Calculated properties

ωB97X-D3(BJ) predicts that the reactant complex of the gas-phase protolysis Co(EtCp)2 + HCOOH → Co(EtCp)(HCOO) + EtCpH (doublet; EtCpH: 1-ethylcyclopentadiene) has a r(Co–C) of the scissile bond of 2.08 Å, a bond order (Mayer) of the Co–C bond broken on going from reactants to products of 2.13, a r(H–O) of the scissile bond of 0.98 Å, a bond order (Mayer) of the H–O bond broken on going from reactants to products of 0.92, a r(Co–O) for the bond made in the reaction of 4.89 Å and a Mayer bond order of the new Co–O bond made by the reaction of 0.00.
optB86b-vdW gives a bilayer of GaSe-type Ga2SeTe (Se-Ga-Ga-Te from the bottom) on ZrSe2 sliding from AbC AbbA to AbC BccB stacking (atomic planes listed from the bottom, A/B/C for anions, layers strained to share one in-plane unit cell) (remark: not checked against measurements; rough, as the gap is nearly or fully closed; sensitive to the choice of valence shells) an interlayer binding energy (in AbC AbbA stacking) of 20.79 meV/Å², a sliding energy barrier per cell from AbC AbbA stacking of 30.16 meV per unit cell, an interlayer sliding barrier per unit area leaving AbC AbbA stacking of 2.352 meV/Å^2, an interlayer sliding barrier for sliding away from AbC BccB stacking of 6.23 meV per unit cell and a peak interlayer shear stress (out of AbC AbbA stacking) of 455 MPa.
harmonic transition-state theory on optB88-vdW//rev-vdW-DF2 predicts that the reaction HfH(cyclo[CCHCHCHCH])Cp(NH)Cl* → HfH(cyclo[CCHCHCHCH])Cp(NH)* + Cl* on Hf/N-terminated HfN(100) (remark: the same calculation in rev-vdW-DF2 missed its lab check on barriers) has a 200 °C forward rate constant, log10(k/s⁻¹) of 10.8, a 300 °C forward rate constant, log10(k/s⁻¹) of 11.1, a 400 °C forward rate constant, log10(k/s⁻¹) of 11.3 and a base-10 logarithm of the per-site reverse rate constant in s⁻¹ at 300 °C and unit coverages of 9.3.
DFT-HSE06 predicts that a nearest-neighbor v_O–Al_Hf pair in HfO₂ in Pca2₁ (charge +2, spin 1/2, on the O site with 4 Hf at a mean 2.18 Å, about C1 symmetry, nucleus: Hf with 7 O at 2.01 to 2.32 Å, 2.32 Å from the atom with the most spin) (remark: the electron may be partly the host's own; the isotropic part lacks core polarization) has a ¹⁷⁷Hf A-tensor eigenvalue of smallest magnitude of -6.49 MHz, a principal component of A(¹⁷⁷Hf) with the second-largest magnitude of -7.12 MHz and a ¹⁷⁷Hf A-tensor eigenvalue of largest magnitude of -7.54 MHz.
HSE06 ΔSCF on r2SCAN geometries gives a Ga atom (with a share of the trapped electrons; neighbours O at 1.87, 1.87 and 1.92 Å; nearest metal Ga at 2.33 Å; 2.49 Å from the defect) at interstitial H (charge -1; as a hydroxyl; nearest metals Ga at 2.5 Å, Ga at 2.5 Å, Ga at 2.8 Å, Ga at 2.9 Å and Ga at 3.1 Å) in amorphous Ga2O3 (remark: not checked against measurements; a learned potential made the glass; metals trap two of the electrons; without the cell's charged background, about 0.2 eV higher per unit of positive charge) a Ga 2p binding energy relative to the average for gallium in the defect-free film of -0.66 eV.
G0W0@ωB97X-D3(BJ)//ωB97X-D3(BJ) gives gaseous Hf(NH2)3(NMe2) (name: triamido(dimethylamido)hafnium) (remark: not checked against measurements) a BE of occupied level 7 (levels counted from the highest, degeneracies grouped) of 13.0 eV, a BE of occupied level 8 (levels counted from the highest, degeneracies grouped) of 13.7 eV, a BE of occupied level 9 (levels counted from the highest, degeneracies grouped) of 14.9 eV, a BE of occupied level 10 (levels counted from the highest, degeneracies grouped) of 15.3 eV, a BE of occupied level 11 (levels counted from the highest, degeneracies grouped) of 15.6 eV and a BE of occupied level 12 (levels counted from the highest, degeneracies grouped) of 15.7 eV.
PBEsol on HSE06 geometries gives a nearest-neighbor Hᵢ–P_Si pair in 3C-SiC in F4̄3m (3C polytype, charge +1, spin 1/2, about C3v symmetry, nucleus: C with 4 Si at 1.86 to 1.89 Å, 4.37 Å from the atom with the most spin, mean of 3 alike) (remark: this charge is never the stable one) a ¹³C Fermi contact term a of 24.9 MHz, an axial component b of the carbon-13 hyperfine tensor (A∥ = a + 2b) of 1.51 MHz and a Voronoi atomic spin population ρ of 0.018 electrons.
r2SCAN+rVV10//rev-vdW-DF2 gives the reaction (CH3)3CNH2* → CH3C(CH2)(CH3)NH2* + H* on Mo(110) precovered with 8.0 Cl per nm² (1.12 nm² cell) (remark: the same calculation in rev-vdW-DF2 missed its lab check on clean surfaces' barriers; the barrier may be too high, as the path starts above the reactants' lowest state) an energy of the activated complex relative to the reactant in the gas phase of 0.91 eV and a change in transition-state energy from the clean surface, with both energies relative to the gas of 1.75 eV.
RPBE//rev-vdW-DF2 gives RuF₅ on RuAl(100) with Al termination and an F precoverage of 11.2 per nm² (slab area 1.07 × 10⁻¹⁴ cm² per cell) (remark: the same calculation in rev-vdW-DF2 missed its lab check on clean surfaces; the surface itself rearranges; the layer rearranges into a higher form than its reference, and a lower one may exist; it may split as it lands) a ΔΔE_ads vs. clean surface (positive = weaker binding) of 4.92 eV.
DFT (LDA) predicts that Hf-site-substituted SrHfO₃ in the perovskite structure (1 Ce per 8 f.u.) (monodomain P1̄ crystal, stress-free lattice, a ≤ b ≤ c in the pseudocubic frame, fixed-strain values at 0 K) (remark: the same calculation in r2SCAN+rVV10 missed its lab check) has a ⟨εs⟩ of 29.1, an a-axis static dielectric constant of 32.2, a zero-frequency dielectric constant for E ∥ b of 27.2 and a c-axis static dielectric constant of 28.1.
DFT-r2SCAN predicts that an O atom (bonded to 1 Ga and 2 Zn; to 1 Ga and 3 Zn without the defect; 1.76 Å from the defect) at interstitial H (charge +1; as a hydroxyl; nearest metals Zn at 2.2 Å, Zn at 2.4 Å, Ga at 2.4 Å, In at 2.7 Å and Zn at 2.8 Å) in In-Ga-Zn oxide (amorphous, 1:3:6 metal atomic ratio) (remark: such values missed their lab check; a learned potential made the glass) has a ¹⁷O C_Q of 3.22 MHz and an electric field gradient asymmetry parameter of 0.63.
r2SCAN+rVV10 predicts that the band of the Hf-O stretch of OH bonded to Hf (mixed with the motion of the slab's own bonds; the highest in wavenumber of 3 such; one mode per cell) at the reacting site before the step Hf-O-H* + SiH(NMe2)3 → Hf-O-SiH(NMe2)2* + HNMe2 (earlier: HfCl4 binds at O-H and loses Cl as HCl, then H2O replaces the grafted group's Cl with OH, releasing HCl (three times)) on α-cristobalite SiO2(101) with 4.9 single silanols per nm² (1.6 nm² cell) (remark: less sure, as it couples to atoms that were held) has a contribution of the assigned motion to the band of 75 %.
LAK on r2SCAN geometries predicts that an O atom (bonded to 3 Ga at 1.86 to 2.21 Å) in amorphous Ga-Zn-O with Ga:Zn = 2:1 (defect-free, melt-quenched sample 4) (remark: such values missed their lab check; a learned potential made the glass) has a ¹⁷O C_Q of 6.14 MHz.
PBEsol on HSE06 geometries predicts that a nearest-neighbor Zn_Sn–F_O pair in tetragonal rutile SnO₂ (charge 0, spin 1/2, about Cs symmetry, nucleus: Sn with 6 O at 2.01 to 2.08 Å, 4.71 Å from the atom with the most spin) has a Voronoi atomic spin population ρ of -0.001 electrons.
DFT-HSE06 gives a nearest-neighbor P_Si–N_O pair in zircon (ZrSiO₄) (q = +1, S = 1/2, approximate Cs symmetry) a summed spin population Σρ(N) of 0.84 electrons, a summed spin population Σρ(O) of 0.16 electrons, a summed spin population Σρ(P) of 0.01 electrons, a summed spin population Σρ(Si) of 0.00 electrons and a summed spin population Σρ(Zr) of -0.02 electrons.
PBE0-D3(BJ)/SMD//B3LYP-D4 gives Si-H oxidation in Si(SiH₃)₂(OH)-H by H₂O₂ with HCl in water (Si cluster model) (3 additional explicit water molecules, 1 M preassociated etchant, stepwise oxidation) (remark: this method missed its lab check) a relative free energy of the product complex (PC) at 25 °C, with the sum of the isolated reactants set to zero of -427.0 kJ/mol.
PBE0-D3(BJ)//ωB97X-D3(BJ) predicts that the gas-phase ion-pair formation e⁻ + PdF(hfac) → Pd(hfac)⁺ + F⁻ + e⁻ (hfac: hexafluoroacetylacetonato) (remark: not checked against measurements) has a thermodynamic energy threshold E_thr at 0 K of 8.60 eV.
ωB97M-V/SMD//B3LYP-D4 with no outer waters predicts that the aqueous conversion of [RuO(C2O4)(H2O)3] (octahedral, triplet, ligand bound by 2 carboxyl O) to [Ru(C2O4)(OH)2(H2O)] (trigonal bipyramidal, singlet, ligand bound by 2 carboxyl O) (balanced by liquid water; ligand, in any protonation state: oxalate) (remark: not checked against measurements) has a ΔG° at 25 °C of 25.4 kJ/mol.
harmonic transition-state theory on RPBE//rev-vdW-DF2 gives the bond-breaking step CH₃OH* → CH₃O* + hydrogen adatom on rhodium (211) with a preadsorbed CO density of 9.4 nm⁻² (slab area 1.07 × 10⁻¹⁴ cm² per cell) (remark: the layer rearranges into a higher form than its reference, and a lower one may exist; any barrier to entering the layer is left out) a log10 of the reactive sticking coefficient at 300 °C, neglecting site blocking by the layer of -16.6.
rev-vdW-DF2 gives ScI₃ adsorbed on the CH₃-precovered (8.6 nm⁻²), Al/Sc-terminated Al₃Sc(111) surface (slab area 1.16 × 10⁻¹⁴ cm² per cell) (remark: this method missed its lab check on clean surfaces; it binds differently on the clean surface) a ΔΔE_ads vs. clean surface (positive = weaker binding) of 2.10 eV.
rev-vdW-DF2 gives (CH3)3CNH2 adsorbed on Ru(0001) precovered with 5.9 CH3 per nm² (1.02 nm² cell) a shortest adsorbate-to-substrate N–Ru bond distance of 2.31 Å, a longest intra-adsorbate C-C bond length of 1.54 Å and an adsorbate C–N bond length of 1.51 Å.
DFT-HSE06 gives a nearest-neighbor Hf_Al–Ca_Al pair in wurtzite AlN in P6₃mc (charge -1, spin 1/2, about C1 symmetry, nucleus: Al with 4 N at 1.89 to 1.92 Å, 2.99 Å from the atom with the most spin) (remark: the isotropic part lacks core polarization) a ²⁷Al isotropic hyperfine coupling constant of 14.0 MHz and a b(²⁷Al) = (A∥ − A_iso)/2 of 7.16 MHz.
DFT-HSE06 gives oxygen vacancy near the a-HfO₂/a-Al₂O₃ interface (5.5 Å from interface 1 in a-HfO₂, coordinated by 3 Hf) (remark: one site in one model; not converged with the cell's size; a lower structure may be missing; this method missed its lab check) a spacing of the (q/q−1) and (q+1/q) charge transition levels, U_eff = ε(q/q−1) − ε(q+1/q), at q = +1 of -0.50 eV.
TASK gives an interface-adjacent H interstitial at the coherent Al₀.₅Ga₀.₅N/GaN(0001) heterointerface (2.6 Å into the Al0.5Ga0.5N from interface 2, the N face, (000-1), of GaN against Al0.5Ga0.5N, bonded to 1 Ga + 1 N at charge +1, bonded to 1 Al + 2 Ga at charge -1) (remark: one site in one model; shallow levels aren't counted) a stable charge state at the VBM of GaN of 1 e and a charge state with the lowest formation energy for EF at the CBM of GaN of -1 e.
G0W0@r2SCAN + r2SCAN+rVV10 relaxation energies predicts that the W_Bi defect in rhombohedral Bi₂Te₃ in R3̄m (remark: spin-orbit coupling matters here, and is left out; less sure for a partly filled d or f shell; a charge may not be stable; not converged with the cell's size; not checked against measurements) has an ε(3+/2+) − Ev of 0.24 eV.
transition-state theory on rev-vdW-DF2//r2SCAN+rVV10 predicts that the reaction SiH2Cl2(g) → SiH2Cl* + Cl* (dissociative adsorption; SiH2Cl goes to the Ga atom and Cl to the N atom) at two top atoms that face each other across a trough (bare Ga and bare N) on clean GaN(10-10) (1.32 nm² cell) (remark: r2SCAN+rVV10 missed its lab check on barriers; a lower path may exist) has a log10 of the reaction rate per free site in s⁻¹ from the gas at 1 Torr and 700 °C of -8.6, a log10 of the reaction rate per free site in s⁻¹ from the gas at 1 Torr and 900 °C of -6.8, a log10 of the reaction rate per free site in s⁻¹ from the gas at 1 Torr and 1100 °C of -5.5, a log10 of the rate coefficient in s⁻¹ for crossing the barrier out of the adsorbed state at 700 °C of -0.5, a log10 of the rate coefficient in s⁻¹ for crossing the barrier out of the adsorbed state at 900 °C of 1.7 and a log10 of the rate coefficient in s⁻¹ for crossing the barrier out of the adsorbed state at 1100 °C of 3.2.
HSE06 on r2SCAN geometries predicts that an O atom (bonded to 1 Ga and 2 Zn; 3.17 Å from the defect) at an O vacancy holding two H (charge 0; as two H on metals; the missing O was bonded to 1 Ga and 2 Zn; nearest metals Ga at 1.9 Å, Zn at 1.9 Å, Zn at 2.1 Å, Zn at 3.1 Å and Ga at 3.3 Å) in In-Ga-Zn oxide (amorphous, 1:1:2 metal atomic ratio) (remark: such values missed their lab check; a learned potential made the glass) has a ¹⁷O C_Q of 4.91 MHz.
rev-vdW-DF2 gives Pt_2 adsorbed on pristine rutile TiO₂(110) (most stable configuration found, no reaction with the surface) (remark: the same calculation in r2SCAN+rVV10 missed its lab check; depends on the slab's thickness) an average adatom–adatom binding energy per atom of the cluster, isolated-adatom reference (positive = attractive) of 0.65 eV, a detachment energy of one atom to an isolated adatom of 1.31 eV and an energy per atom relative to the bulk metal of 2.72 eV.
DFT-HSE06 predicts that Co on Hf's site in HfZrO4 in Pc (polar orthorhombic phase, Hf and Zr in alternate (001) planes, charge -2, spin 3/2, about C1 symmetry, nucleus: O with 2 Zr at 2.08 to 2.20 Å, 1 Hf at 2.16 Å and 1 Co at 2.28 Å, 2.28 Å from the atom with the most spin) has an isotropic ¹⁷O hyperfine constant A_iso of -7.98 MHz, a uniaxial hyperfine constant b of the oxygen-17 nucleus (A∥ = a + 2b) of -2.14 MHz, a ¹⁷O quadrupole coupling constant of -1.58 MHz, an asymmetry parameter η of 0.44, a Voronoi atomic spin population ρ of 0.026 electrons and a net s-electron spin within the atom's projector augmented-wave sphere of 0.003 electrons.
DFT-r2SCAN gives an In atom (bonded to 6 O; 3.68 Å from the defect) at interstitial H (charge -1; as H on metal; nearest metals Ga at 1.6 Å, In at 2.1 Å, Ga at 2.8 Å, Ga at 2.8 Å and Ga at 2.8 Å) in amorphous In-Ga-O with In:Ga = 1:2 (remark: not checked against measurements; a learned potential made the glass; usually not the lowest form at this charge; without the cell's charged background, about 0.2 eV higher per unit of positive charge; with the core hole its sign may differ) an In 1s XPS binding energy shift (initial-state approximation) referenced to the mean of all In sites in the defect-free film of -0.41 eV and an initial-state ΔBE(In 1s) vs. the same atom without the defect of 0.08 eV.
r2SCAN+rVV10 on rev-vdW-DF2 geometries predicts that an ordered monolayer of the carboxylic acid C5H10O2 (R-COOH → RCOO* + H*, R = butyl, H* on a surface anion) on ZrO₂(001) (monoclinic, clean surface) (3.73 molecules/nm², 1 per cell) (remark: not checked against measurements; the surface may rebuild to a lower form; includes a rearrangement of the surface) has a SAM formation energy per molecule vs the unfunctionalized surface and gas-phase precursor (negative if exothermic) of -2.76 eV.
PBEsol on HSE06 geometries predicts that the Pt_Si defect in zinc-blende Si₀.₅Ge₀.₅ in F4̄3m (an ordered alloy, charge +1, spin 1/2, about C3v symmetry, nucleus: Ge with 3 Si at 2.39 to 2.42 Å and 1 Pt at 2.43 Å, 2.43 Å from the atom with the most spin, mean of 3 alike) (remark: sensitive to the k-mesh; rough, as it's sensitive to the k-mesh; the isotropic part lacks core polarization) has an a_iso(⁷³Ge) of -2.91 MHz and a ⁷³Ge dipolar hyperfine constant T (A∥ = a_iso + 2T) of -1.43 MHz.